Simulation summary

crystal	case	functional	remark	result
pristine copper (111) surface	one impact of a neutral 25 eV Ar atom, normal incidence, impact parameters 1.39 and 1.43 Å to two top-layer Cu atoms, slab at 0 K, depth measured from the topmost host atom, positive inward	r2SCAN molecular dynamics	one trajectory, not a mean	rise in potential energy 528 fs into the simulation 6.72 eV
β-Si3N4(0001) (clean, reconstructed surface)	one impact of a neutral 50 eV Ar atom, incident at 75° from the normal, on a line that passes 0.98 Å from N at the top and 1.38 Å from Si 0.6 Å below the top, slab at 0 K, depths below the host's highest atom, negative above it	r2SCAN molecular dynamics	one trajectory, not a mean	rise in potential energy 169.7 fs into the simulation 5.56 eV
fluorinated bixbyite In2O3(111), with 10.1 F per nm²	recoil ejection of InF from the surface, 11.77 eV recoil along the outward surface normal applied to InF as a unit, bridging ligands included, 2 In-O, 3 In-F and 1 F-In surface bonds, In 1.32 Å beneath the topmost atom, 1.78 nm² supercell, T = 0 K, single MD trajectory	r2SCAN molecular dynamics	-	rise in potential energy 120.39 fs into the simulation 6.53 eV; rise in potential energy 155.01 fs into the simulation 6.97 eV; rise in potential energy 189.98 fs into the simulation 8.44 eV
amorphous SiO2 bearing free OH, reconstructed and then loaded with 5.5 HF per square nanometre	recoil ejection of OSiF2(OH) from the surface, single 14.4 eV recoil event, entire OSiF2(OH) fragment knocked perpendicularly away from the surface, initially held by 1 O–Si bond with its O atom 2.54 Å lower than the highest atom, lateral cell area 1.45 nm², 0 K	r2SCAN molecular dynamics	a learned potential made the glass	rise in potential energy 134.36 fs into the simulation 8.86 eV; rise in potential energy 166.43 fs into the simulation 9.54 eV; rise in potential energy 203.07 fs into the simulation 9.88 eV
Si(111)-H (one H per top Si atom) with F substituted for H at 5.2 nm⁻²	one impact of a neutral 25 eV Ar atom, incident along the surface normal, aim point 0.1 Å from the topmost Si, trajectory 0.10 Å from H (1.5 Å above the top) and 0.10 Å from a top Si, T = 0 K, depth measured down from the topmost host atom (negative above)	r2SCAN molecular dynamics	one trajectory, not a mean	rise in potential energy 1.2 fs into the simulation 0.00 eV; rise in potential energy 7.1 fs into the simulation 0.11 eV; rise in potential energy 13 fs into the simulation 1.01 eV; rise in potential energy 19 fs into the simulation 4.89 eV; rise in potential energy 22.2 fs into the simulation 7.43 eV; rise in potential energy 26.6 fs into the simulation 4.12 eV
hydroxylated monoclinic HfO2(001), with 7.6 bridging OH per nm², after adding 7.6 HF per nm²	one impact of a neutral 25 eV Ar atom, target at 0 K, bombarded at normal incidence, line of incidence 1.80 Å from H (0.1 Å above the surface) and 0.96 Å from F (0.9 Å deep), depth zero at the highest host atom, negative on the vacuum side	r2SCAN molecular dynamics	the total energy wasn't well conserved; one trajectory, not a mean	rise in potential energy 39.6 fs into the simulation 13.22 eV; rise in potential energy 59.1 fs into the simulation 15.68 eV; rise in potential energy 130.5 fs into the simulation 14.12 eV; rise in potential energy 189.2 fs into the simulation 12.71 eV; rise in potential energy 214.9 fs into the simulation 12.29 eV; rise in potential energy 263.4 fs into the simulation 11.47 eV
monolayer of WSe2	one impact of a neutral 5 eV H atom, incident along the normal, aimed at a point 0.1 Å from the highest W atom, on a line that passes 1.84 Å from Se at the top and 1.87 Å from Se at the top, slab at 0 K, depths below the host's highest atom, negative above it	r2SCAN molecular dynamics	one trajectory, not a mean	rise in potential energy 12.1 fs into the simulation 3.25 eV; rise in potential energy 14.5 fs into the simulation 0.58 eV; rise in potential energy 16.7 fs into the simulation 0.33 eV; rise in potential energy 18.8 fs into the simulation -0.01 eV; rise in potential energy 20.9 fs into the simulation -0.06 eV; rise in potential energy 23 fs into the simulation -0.03 eV
(2×1)-reconstructed Si0.5Ge0.5(100) surface with every dimer atom capped by a single Cl	one impact of a neutral 50 eV Ar atom, incident along the surface normal, aim point 0.1 Å from the topmost Si, trajectory 0.64 Å from Cl (1.9 Å above the top) and 0.10 Å from a top Si, T = 0 K, depth measured down from the topmost host atom (negative above)	r2SCAN molecular dynamics	one trajectory, not a mean	rise in potential energy 599.2 fs into the simulation 18.73 eV
unterminated wurtzite-phase ZnO(10-10)	recoil ejection of Zn from the surface, T = 0 K, cell area A = 1.34 nm², E_recoil = 14.72 eV, outward and ⊥ surface, Zn bound to 4 substrate O atoms, height −0.84 Å relative to the topmost atom, single trajectory	r2SCAN molecular dynamics	-	rise in potential energy 67.01 fs into the simulation 8.35 eV; rise in potential energy 79.61 fs into the simulation 8.87 eV; rise in potential energy 97.02 fs into the simulation 10.37 eV; rise in potential energy 118.01 fs into the simulation 10.13 eV; rise in potential energy 140.33 fs into the simulation 10.35 eV; rise in potential energy 161.32 fs into the simulation 11.29 eV
clean Mo(110) surface after addition of 10.7 H/nm²	recoil ejection of H from the surface, single recoil event of 3.305 eV, outermost H knocked outward at 0° to the surface normal, 3 H-Mo bonds to the substrate, 0.84 nm² supercell at 0 K	r2SCAN molecular dynamics	-	rise in potential energy 2.2 fs into the simulation 0.53 eV; rise in potential energy 4.75 fs into the simulation 1.56 eV; rise in potential energy 7.53 fs into the simulation 2.37 eV; rise in potential energy 12.43 fs into the simulation 2.89 eV; rise in potential energy 19.59 fs into the simulation 3.07 eV
rearranged form of fluorinated β-Ga2O3(010), with terminal F and bridging F	recoil ejection of O from the surface, kick 50° from the outward normal at a random open azimuth to the O atom, which has 3 O-Ga bonds to the surface and lies 1.75 Å below the highest atom, 1.37 nm² cell at 0 K, one trajectory after a recoil of 12.45 eV	r2SCAN molecular dynamics	-	rise in potential energy 82.7 fs into the simulation 9.61 eV